Calculated properties

crystal & space group & case & functional & remark & result \\
\hline
Mg$_{3}$Pt$_{7}$ & C2/m & (100) slab, film 20.8 angstroms in thickness & HISS & - & workfunction 4.19 eV \\
YLuZr$_{2}$Co$_{2}$Ni$_{2}$Al$_{2}$ & Pmm2 & - & DFT (PBEsol) & - & average volume per atom 16.5 Å3/atom \\
tin carbide (SnC) & R$\bar{3}$m & (11$\bar{2}$0) slab, film 7.1 angstroms in thickness & r2SCAN meta-GGA & - & mean distance to the closest neighbouring atom 1.812 angstrom; slab thickness d between the centres of the outermost atoms 5.791 angstrom; min. internuclear distance 1.297 angstrom \\
Y$_{4}$AgZn & P4/mmm & - & DFT-LDA & doubtful: it includes the strain energy of another functional's geometry & formation enthalpy -0.20 eV per atom \\
Hf$_{5}$Fe$_{4}$Pd & P4/mmm & - & SevenNet-l3i5 (machine-learned potential) & - & average volume per atom 16.1 Å3/atom \\
NbVMo$_{3}$ & C2/c & iron on the molybdenum site (next to 7 Mo, 6 Nb and 1 V), 1-in-18 replacement & r2SCAN meta-GGA & - & substitutional energy 1.28 eV \\
silver gallium telluride (AgGaTe$_{2}$) & P2$_{1}$/c & (100) slab, film 7.6 angstroms in thickness & DFT (PBEsol) & - & IP 5.03 eV \\
Li₂UBr₆ & #163 & - & rVV10 & not the ground state; doubtful & harmonic mean of the directional hole effective masses 8.248 m_e \\
Ta$_{6}$VRu & I4/mmm & - & r2SCAN meta-GGA & - & electronic DOS in a window of about ±0.4 eV centered on the Fermi energy 0.945 states/eV per atom \\
PtAg & P4/nmm & (110) slab, film 5.9 angstroms in thickness & r²SCAN+SOC & - & electronic DOS in a window of about ±0.2 eV centered on the Fermi energy 0.778 states/eV per atom \\
Ca$_{2}$CdBi$_{2}$ & Cmc2$_{1}$ & (100) slab, film 9.5 angstroms in thickness & HSE06 hybrid DFT & - & IP 4.04 eV \\
BeZnTe$_{2}$ & Pmc2$_{1}$ & neutral antisite zinc on the tellurium sublattice (site 1 of 2), 32-site supercell & SCAN+rVV10 & doubtful: the result may have an error that comes from the set-up or the analysis & highest spin magnetic moment among all atomic sites 0.209 Bohr magnetons \\
RhPtCu$_{4}$ & P4/mmm & (101) slab, film 10.5 angstroms in thickness & r2SCAN meta-GGA & - & mean distance to the closest neighbouring atom 2.490 angstrom; slab thickness d between the centres of the outermost atoms 9.308 angstrom; min. internuclear distance 2.415 angstrom \\
Ba$_{2}$VSe$_{3}$S & P2$_{1}$ & - & DFT (PBEsol) & - & average volume per atom 28.3 Å3/atom \\
V$_{2}$W$_{5}$ & C2/m & (001) slab, film 13.7 angstroms in thickness & HISS & doubtful: it includes the strain energy of another functional's geometry & γ$_{surf}$ 4.35 J/m^2 \\
In$_{2}$AlP$_{3}$ & Cmc2$_{1}$ & (110) slab, film 8.0 angstroms in thickness & DFT-LDA & - & electron affinity 4.01 eV \\